1. ScCo6In4Ga2 (P6/mmm): PBEsol (remark: the magnetic order is undecided) maximum local magnetic moment 0.69 μB, Js 0.00 T, magnitude of the spin polarization at the Fermi level 0.00 %, ferromagnetic stabilization energy relative to the lowest competing magnetic order -3 meV per magnetic atom
2. V2AlAs3 (P21): r²SCAN+rVV10 maximum local magnetic moment 1.75 μB, Js 0.00 T, magnitude of the spin polarization at the Fermi level 0.00 %, ferromagnetic stabilization energy relative to the lowest competing magnetic order -59 meV per magnetic atom
3. TiGeMoO6 (P-421m): HSE06 maximum local magnetic moment 1.07 μB, Js 0.00 T, ferromagnetic stabilization energy relative to the lowest competing magnetic order -2 meV per magnetic atom
4. In2RuO6 (I-42m): r2SCAN maximum local magnetic moment 0.73 μB, Js 0.00 T, magnitude of the spin polarization at the Fermi level 0.00 %, ferromagnetic stabilization energy relative to the lowest competing magnetic order -26 meV per magnetic atom
5. MoCrRh6 (P-6m2): r2SCAN maximum local magnetic moment 2.64 μB, Js 0.00 T, magnitude of the spin polarization at the Fermi level 0.00 %, ferromagnetic stabilization energy relative to the lowest competing magnetic order -70 meV per magnetic atom
6. Al2VO4 (I-42d): r²SCAN+U maximum local magnetic moment 2.11 μB, Js 0.00 T, ferromagnetic stabilization energy relative to the lowest competing magnetic order -315 meV per magnetic atom
7. FeGeTe3 (C2/m): r²SCAN+rVV10 maximum local magnetic moment 2.88 μB, Js 0.00 T, magnitude of the spin polarization at the Fermi level 0.00 %, ferromagnetic stabilization energy relative to the lowest competing magnetic order -116 meV per magnetic atom
8. Mo2MnRu3Al2 (Pn-3m): r2SCAN maximum local magnetic moment 3.19 μB, Js 0.00 T, magnitude of the spin polarization at the Fermi level 0.00 %, ferromagnetic stabilization energy relative to the lowest competing magnetic order -46 meV per magnetic atom
9. CuCoVO4 (Cmcm): r²SCAN+U+rVV10 (remark: the magnetic order is undecided) maximum local magnetic moment 2.60 μB, Js 0.46 T, ferromagnetic stabilization energy relative to the lowest competing magnetic order 0.0 meV per magnetic atom
10. Co6Ir (P63/m): r2SCAN maximum local magnetic moment 1.95 μB, Js 1.71 T, magnitude of the spin polarization at the Fermi level 70 %, ferromagnetic stabilization energy relative to the lowest competing magnetic order 128 meV per magnetic atom
11. iron diselenide (I-42d): r2SCAN maximum local magnetic moment 2.90 μB, Js 0.00 T, magnitude of the spin polarization at the Fermi level 0.00 %, ferromagnetic stabilization energy relative to the lowest competing magnetic order -263 meV per magnetic atom
12. Mn2WF7 (C2): r²SCAN+U maximum local magnetic moment 4.24 μB, Js 0.00 T, ferromagnetic stabilization energy relative to the lowest competing magnetic order -16 meV per magnetic atom
13. Na4MgTi4Te9 (P3m1): r2SCAN maximum local magnetic moment 0.96 μB, Js 0.00 T, magnitude of the spin polarization at the Fermi level 38 %, ferromagnetic stabilization energy relative to the lowest competing magnetic order -13 meV per magnetic atom
14. LuIrO4 (Pnnm): HSE06 maximum local magnetic moment 0.83 μB, Js 0.00 T, ferromagnetic stabilization energy relative to the lowest competing magnetic order -8 meV per magnetic atom
15. KLaTc2O6 (Pmn21): HSE06 maximum local magnetic moment 1.58 μB, Js 0.00 T, ferromagnetic stabilization energy relative to the lowest competing magnetic order -275 meV per magnetic atom
16. Fe2F5 (C2/c): r²SCAN+U maximum local magnetic moment 4.05 μB, Js 0.00 T